{"compound": "CrCu2F5", "space_group": "C2/c", "method": "PBE+U", "calculated gap between filled and empty bands at the mesh's k-points, which can be wider than the band gap (0 if under 0.1 eV) [eV]": 0.00}
{"compound": "MnAgRb2F6", "space_group": "Fm-3m", "method": "PBE+U", "calculated gap between filled and empty bands at the mesh's k-points, which can be wider than the band gap (0 if under 0.1 eV) [eV]": 0.00}
{"compound": "EuCs2As5", "space_group": "Cmc21", "method": "PBE+U", "calculated gap between filled and empty bands at the mesh's k-points, which can be wider than the band gap (0 if under 0.1 eV) [eV]": 0.00}
{"compound": "NiCr2Cu3O6", "space_group": "C2/m", "method": "PBE+U", "calculated gap between filled and empty bands at the mesh's k-points, which can be wider than the band gap (0 if under 0.1 eV) [eV]": 0.00}
{"compound": "Mn3Rb2Ge5O14", "space_group": "P1", "method": "PBE+U", "calculated gap between filled and empty bands at the mesh's k-points, which can be wider than the band gap (0 if under 0.1 eV) [eV]": 0.84}
{"compound": "Zn2Ni11O13", "space_group": "Immm", "method": "r²SCAN", "calculated gap between filled and empty bands at the mesh's k-points, which can be wider than the band gap (0 if under 0.1 eV) [eV]": 1.70}
{"compound": "Cr3LuSr2O8", "space_group": "P4/mmm", "method": "r²SCAN", "calculated gap between filled and empty bands at the mesh's k-points, which can be wider than the band gap (0 if under 0.1 eV) [eV]": 0.00}
{"compound": "MnRb3CsO4", "space_group": "P-1", "method": "r²SCAN", "calculated gap between filled and empty bands at the mesh's k-points, which can be wider than the band gap (0 if under 0.1 eV) [eV]": 0.71}
{"compound": "RbLi2FeO3", "space_group": "Cmcm", "method": "r²SCAN", "calculated gap between filled and empty bands at the mesh's k-points, which can be wider than the band gap (0 if under 0.1 eV) [eV]": 2.47}
{"compound": "SnNiOF5", "space_group": "C2/m", "method": "PBE+U", "calculated gap between filled and empty bands at the mesh's k-points, which can be wider than the band gap (0 if under 0.1 eV) [eV]": 0.42}
{"compound": "CrRuBa4O8", "space_group": "P4/mmm", "method": "r²SCAN", "calculated gap between filled and empty bands at the mesh's k-points, which can be wider than the band gap (0 if under 0.1 eV) [eV]": 0.00}
{"compound": "HfFe6Ge6-type Mn6GdGe6", "method": "PBE+U", "calculated gap between filled and empty bands at the mesh's k-points, which can be wider than the band gap (0 if under 0.1 eV) [eV]": 0.00}
{"compound": "Sr3Ga2CrO8", "space_group": "P21", "method": "r²SCAN", "calculated gap between filled and empty bands at the mesh's k-points, which can be wider than the band gap (0 if under 0.1 eV) [eV]": 0.36}
{"compound": "Ni17Co6Zr6", "space_group": "Fm-3m", "method": "PBE", "calculated gap between filled and empty bands at the mesh's k-points, which can be wider than the band gap (0 if under 0.1 eV) [eV]": 0.00}
{"compound": "V2ZrCaO8", "space_group": "I-4m2", "method": "r²SCAN", "calculated gap between filled and empty bands at the mesh's k-points, which can be wider than the band gap (0 if under 0.1 eV) [eV]": 2.67}
{"compound": "BiRh2CrO6", "space_group": "R3", "method": "PBE+U", "calculated gap between filled and empty bands at the mesh's k-points, which can be wider than the band gap (0 if under 0.1 eV) [eV]": 0.61}